formula  space group  theory  Ge–neighbour distance averaged over the 9 closest atoms [Å]
Zr2Ti2SiGe  Imma  DFT (r2SCAN)  2.760